Computed values

Formula & Method & Remark & Activation energy (E$_a$) relative to the adsorbed reactant state [eV] \\
\hline
reaction Ti(N(CH3)2)* → Ti* + N(CH3)2* on Si/Ti-terminated C54-TiSi2(131) (axes a < b < c) & rev-vdW-DF2 & this method missed its lab check & 1.15 \\
hydrogen abstraction from Ru(CH$_3$CH(CH$_2$)CH$_3$)Cl$_3$* by the Al-terminated RuAl(100) surface to form Ru(CH$_3$C(CH$_2$)CH$_3$)Cl$_3$* and H* & RPBE//rev-vdW-DF2 & the barrier may be too low, as DFT didn't follow the whole path & 0.49 \\